DFT results

Pb1 Ti2 Zn1 [Cmmm]
functional: DFT (r2SCAN)
density: 7.35 g/cm³
cohesive energy: 3.34 eV/atom
states at Fermi level: 0.558 per eV per atom

Ca1 Mg7 Sc1 Sn1 [Amm2]
functional: DFT (r2SCAN)
density: 2.55 g/cm³
energy above competing phases: 43 meV/atom
cohesive energy: 2.31 eV/atom
states at Fermi level: 0.51 per eV per atom

LaCoO3 [R-3c]
functional: DFT (r2SCAN)
density: 7.41 g/cm³
experimental value: density 7280 kg/m³ (298 K, from lattice constants)

Pd6 Si1 Sr2 [Fm-3m]
functional: DFT (r2SCAN)
density: 8.38 g/cm³
energy above competing phases: 9 meV/atom
cohesive energy: 4.35 eV/atom
states at Fermi level: 0.35 per eV per atom